Crystal  Space group  Functional  Result
AuSn2Te  R-3m, no. 166  r2SCAN+rVV10  ε2 at 3 eV excluding the intraband (Drude) term 8.2; ε2 at 5 eV excluding the intraband (Drude) term 3.2
BaMgInSn2  I-4m2, no. 119  DFT-r2SCAN  ε2 at 0.5 eV excluding the intraband (Drude) term 30; ε2 at 0.75 eV excluding the intraband (Drude) term 19; ε2 at 1 eV excluding the intraband (Drude) term 18; ε2 at 1.25 eV excluding the intraband (Drude) term 18; ε2 at 1.5 eV excluding the intraband (Drude) term 17; ε2 at 2 eV excluding the intraband (Drude) term 25
Nb8W2Mo  C2/m, no. 12  DFT-r2SCAN  ε2 at 3 eV excluding the intraband (Drude) term 20; ε2 at 5 eV excluding the intraband (Drude) term 24
PdPtTe3  R-3, no. 148  r2SCAN+rVV10  ε2 at 0.5 eV excluding the intraband (Drude) term 92; ε2 at 0.75 eV excluding the intraband (Drude) term 51; ε2 at 1 eV excluding the intraband (Drude) term 31; ε2 at 1.25 eV excluding the intraband (Drude) term 24; ε2 at 1.5 eV excluding the intraband (Drude) term 18; ε2 at 2 eV excluding the intraband (Drude) term 17
ErV6Sn6  P6/mmm, no. 191  DFT-r2SCAN  ε2 at 3 eV excluding the intraband (Drude) term 14; ε2 at 5 eV excluding the intraband (Drude) term 14
CeIrGeH  P-6m2, no. 187  DFT-r2SCAN  ε2 at 3 eV excluding the intraband (Drude) term 8.2; ε2 at 5 eV excluding the intraband (Drude) term 8.2
L12 Pt3Zn  Pm-3m  DFT-r2SCAN  ε2 at 0.5 eV excluding the intraband (Drude) term 40; ε2 at 0.75 eV excluding the intraband (Drude) term 32; ε2 at 1 eV excluding the intraband (Drude) term 36; ε2 at 1.25 eV excluding the intraband (Drude) term 38; ε2 at 1.5 eV excluding the intraband (Drude) term 29; ε2 at 2 eV excluding the intraband (Drude) term 27
Sr3Cu2In7  R-3m, no. 166  DFT-r2SCAN  ε2 at 3 eV excluding the intraband (Drude) term 10; ε2 at 5 eV excluding the intraband (Drude) term 4.2